According to HSE06-D3(BJ)//r2SCAN+rVV10, the reaction Ru(C6H6)(chd·H)* + H2 → RuH(C6H6)(chd·H)* + H* (with that H on an atom that held the fragment) on amorphous Si3N4 with 4.3 NH2 and 4.3 NH per nm², carrying the product of N-H* + Ru(C6H6)(chd) → N-Ru(C6H6)(chd·H)* (1.16 nm² supercell) (remark: not checked against measurements; its edge-sharing tetrahedra may be unusually reactive; one patch of a glass that a learned potential made; the precursor's own reaction is doubtful; the slab has a lower form) has a final-state energy with products adsorbed, relative to reactants at infinite separation of -0.53 eV.
According to HISS, an O vacancy near the interface of amorphous HfO2 on amorphous SiO2 (0.3 Å into the amorphous HfO2 from interface 1, at a site bonded to 1 Hf + 1 Si) (remark: one site in one model; a metastable level in HSE06; the same calculation in HSE06 missed its lab check) has an ε(+1/0) − E_VBM, a-HfO2 of 2.93 eV.
According to r2SCAN meta-GGA, a Zn atom (bonded to 3 O; to 4 O without the defect; 3.50 Å from the defect) at interstitial H (charge -1; as H on metal; nearest metals In at 1.8 Å, In at 2.0 Å, Ga at 3.2 Å, In at 3.3 Å and Zn at 3.5 Å) in non-crystalline In–Ga–Zn oxide with [In]:[Ga]:[Zn] = 10:1:1 (remark: such values missed their lab check; a learned potential made the glass; usually not the lowest form at this charge) has a ⁶⁷Zn quadrupole coupling C_Q (eQV_zz/h) of 43.3 MHz and an electric field gradient asymmetry parameter of 0.29.
At the transition-state theory with Eckart tunneling on PW6B95-D3(BJ)//ωB97X-D3(BJ) level, the homogeneous gas reaction in which SiH2Cl2 and AlCl3 swap ligands to yield SiHCl3 and AlHCl2 (remark: not checked against measurements) shows a decadic logarithm of the reaction rate constant in cm³ per molecule per second at 100 °C in the high-pressure limit of -23.2, a decadic logarithm of the reaction rate constant in cm³ per molecule per second at 200 °C in the high-pressure limit of -21.4, a decadic logarithm of the reaction rate constant in cm³ per molecule per second at 300 °C in the high-pressure limit of -20.3 and a decadic logarithm of the reaction rate constant in cm³ per molecule per second at 400 °C in the high-pressure limit of -19.5.